Simulation summary

Calculations on p-type transport in guanajuatite (Bi2Se3) with HSE06+SOC yield a Seebeck coefficient (1e+18 cm⁻³ doping, 900 K) of 256 uV/K, a Seebeck coefficient (1e+19 cm⁻³ doping, 900 K) of 524 uV/K, a Seebeck coefficient (1e+20 cm⁻³ doping, 900 K) of 338 uV/K and a Seebeck coefficient (1e+21 cm⁻³ doping, 900 K) of 152 uV/K.
Calculations on electron carriers in CdBeTe2 [#122] with HSE06+SOC yield a Seebeck coefficient (1e+18 cm⁻³ doping, 300 K) of -452 uV/K, a Seebeck coefficient (1e+19 cm⁻³ doping, 300 K) of -261 uV/K, a Seebeck coefficient (1e+20 cm⁻³ doping, 300 K) of -120 uV/K and a Seebeck coefficient (1e+21 cm⁻³ doping, 300 K) of -49 uV/K.